DFT results

| Crystal | Space group | Method | Calculated E_gap [eV] |
|---|---|---|---|
| CaZnO2 | P4/mmm | GW (G₀W₀@PBE) | 1.61 |
| IrAl7 intermetallic | Cmmm, No. 65 | HISS | 0.00 |